| formula | symmetry | system | method | volume [Å³/atom] |
|---|---|---|---|---|
| GeSiC2 | P-6m2 | -1% [11-20] uniaxial strain | r2SCAN+rVV10 | 15.0 |